Computed values

amorphous In-Zn-O with In:Zn = 1:5, Zn atom (neighbours O at 1.89, 1.90 and 1.91 Å; nearest metal Zn at 2.85 Å; 3.72 Å from the defect) at an O vacancy (charge +2; the missing O was bonded to 1 In and 3 Zn; nearest metals Zn at 1.7 Å, Zn at 1.9 Å, Zn at 2.5 Å, In at 2.7 Å and Zn at 3.3 Å)
functional: r2SCAN ΔSCF
remark: not checked against measurements; a learned potential made the glass; includes a lasting rearrangement of the glass; without the cell's charged background, about 0.2 eV higher per unit of positive charge
Zn 2p core-level binding energy shift relative to the Zn average in the defect-free film: 0.85 eV

amorphous Ga-Zn-O with Ga:Zn = 2:1, Zn atom (neighbours O at 1.93, 1.93, 2.05 and 2.25 Å; nearest metal Ga at 3.03 Å; 3.75 Å from the defect) at interstitial H (charge +1; as a hydroxyl; nearest metals Ga at 2.5 Å, Ga at 2.6 Å, Ga at 2.7 Å, Zn at 2.9 Å and Ga at 2.9 Å)
functional: HSE06 ΔSCF on r2SCAN geometries
remark: not checked against measurements; a learned potential made the glass; includes a lasting rearrangement of the glass; without the cell's charged background, about 0.2 eV higher per unit of positive charge
Zn 2p core-level binding energy shift relative to the Zn average in the defect-free film: 0.29 eV

amorphous Ga-Zn-O with Ga:Zn = 1:2, Zn atom (neighbours O at 1.88, 1.95, 2.01 and 2.01 Å; nearest metal Zn at 2.89 Å; 2.44 Å from the defect) at interstitial H (charge +1; as a hydroxyl; nearest metals Zn at 2.4 Å, Zn at 2.4 Å, Zn at 2.4 Å, Ga at 2.6 Å and Zn at 2.8 Å)
functional: r2SCAN ΔSCF
remark: not checked against measurements; a learned potential made the glass; includes a lasting rearrangement of the glass; without the cell's charged background, about 0.2 eV higher per unit of positive charge
Zn 2p core-level binding energy shift relative to the Zn average in the defect-free film: -0.37 eV

amorphous In-Ga-Zn oxide (In:Ga:Zn = 1:3:6), Zn atom (with a share of the trapped electrons; neighbours O at 1.99, 2.03 and 2.15 Å; nearest metal Zn at 2.41 Å; 2.61 Å from the defect) at interstitial H (charge -1; as a hydroxyl; nearest metals Zn at 2.6 Å, Zn at 2.6 Å, Zn at 2.6 Å, Ga at 2.6 Å and Zn at 2.8 Å)
functional: HSE06 ΔSCF on r2SCAN geometries
remark: not checked against measurements; a learned potential made the glass; it may ionize in a larger cell; metals trap two of the electrons, and in HSE06 such forms are almost never as stable as charge +1; includes a lasting rearrangement of the glass; without the cell's charged background, about 0.2 eV higher per unit of positive charge
Zn 2p core-level binding energy shift relative to the Zn average in the defect-free film: -0.06 eV

non-crystalline In–Ga–Zn oxide with [In]:[Ga]:[Zn] = 2:1:3, Zn atom (with a share of the trapped electrons; neighbours O at 2.00, 2.02 and 2.03 Å; nearest metal In at 2.58 Å; 2.36 Å from the defect) at interstitial H (charge -1; as a hydroxyl; nearest metals Zn at 2.4 Å, Ga at 2.4 Å, Zn at 2.4 Å, Zn at 2.7 Å and Ga at 3.1 Å)
functional: HSE06 ΔSCF on r2SCAN geometries
remark: not checked against measurements; a learned potential made the glass; it may ionize in a larger cell; metals trap two of the electrons, and in HSE06 such forms are almost never as stable as charge +1; without the cell's charged background, about 0.2 eV higher per unit of positive charge
Zn 2p core-level binding energy shift relative to the Zn average in the defect-free film: -0.36 eV